Simulation summary

1. Li2PbO2 (C2/c): SevenNet-0 (machine-learned potential) lowest zone-center optical phonon frequency (negative if imaginary) -204.6 cm-1
2. magnesium germanium nitride (P3m1), shear strain of +4.5% between the [1-100] and [0001] directions: PBEsol lowest zone-center optical phonon frequency (negative if imaginary) 150.9 cm-1
3. YCuTe2 (P3m1), (10-10) in-plane biaxial strain of -1.2%: PET-MAD-S 1.6+D3(BJ) (machine-learned potential) lowest zone-center optical phonon frequency (negative if imaginary) 73.46 cm-1
4. ordered HgS0.5Se0.5 (P-4m2), [001] axis strained uniaxially by -0.5%: PBE lowest zone-center optical phonon frequency (negative if imaginary) 12.90 cm-1
5. Ag2CuIn3Sn2 (Pm): PET-OMAD-S (machine-learned potential) lowest zone-center optical phonon frequency (negative if imaginary) 37.56 cm-1
6. ordered Si0.5Ge0.5 (Imm2), (001) in-plane biaxial strain of +2%: GFN1-xTB (tight binding) lowest zone-center optical phonon frequency (negative if imaginary) 58.02 cm-1
7. quartz (silica) (P3221): PBEsol lowest zone-center optical phonon frequency (negative if imaginary) 121.5 cm-1
8. CsO3Br (R3m): PBEsol lowest zone-center optical phonon frequency (negative if imaginary) 70.34 cm-1
9. spinel cadmium indate (Fd-3m): PET-OMat-S (machine-learned potential) lowest zone-center optical phonon frequency (negative if imaginary) 81.73 cm-1
10. ZrPCl (P3m1): LDA lowest zone-center optical phonon frequency (negative if imaginary) 144.2 cm-1, mean high-frequency relative permittivity 10.88, n∞ (orientational average) 3.299
11. Hf2VO6 (P-3m1): PBEsol lowest zone-center optical phonon frequency (negative if imaginary) -91.89 cm-1
12. ordered Si0.5Sn0.5 (P63mc), +1% (0001) biaxial strain, out-of-plane dimension fixed: LDA lowest zone-center optical phonon frequency (negative if imaginary) 43.42 cm-1